Calculated properties

| Compound | Symmetry | Functional | Calculated electronic band gap [eV] | measured |
|---|---|---|---|---|
| Ti2CS | P63/mmc | r2SCAN | 0.0 | band gap 0 eV (MAX phase, a metal, no gap) |